compound & space group & system & functional & result \\
\hline
alpha-Al2O3 & R-3c, #167 & N_{O}-Si_{Al} & PBE0 & transition level above valence band (+3/+2) 1.00 eV; transition level above valence band (+2/+1) 1.19 eV; transition level above valence band (+1/0) 2.63 eV; transition level above valence band (0/-2) 7.67 eV \\
bixbyite In2O3 & Ia-3 & Al on In's site next to C on O's site & r²SCAN & transition level above valence band (+4/+2) 1.43 eV \\